DFT results

crystal	symmetry	case	theory	remark	calculated energy band gap [eV]	experiment
In4Ga3As3Sb4	Cm	at 1.5 GPa	r2SCAN	-	0.16	-
ZrSSe	-	2D sheet	WC	-	0.58	-
SrGa2Se4	Cccm	+2.4% biaxial strain in the (010) plane	HSE06@PBE	-	2.70	-
Cu3BiS3	P212121	-2.4% biaxial strain in the (100) plane	HSE06	-	1.31	unstrained Cu3BiS3 (P212121): optical gap = 1.4 eV (direct forbidden Tauc fit, optical absorption)
MgCd2ZnO4	Pm	-	GW (G0W0@PBE)	-	1.32	-
Sn6C5Ge	P3m1	-	PBEsol	-	0.00	-
InS	C2/m	-	LDA	-	0.58	InS (β, orthorhombic, Pnnm): band gap = 2.07 eV (indirect)
SrZrPd2Bi2	R3m	+1% uniaxial strain along [1-100], other dimensions held	PBEsol	doubtful: the gap is so narrow that the bands may be crossed or inverted	0.02	-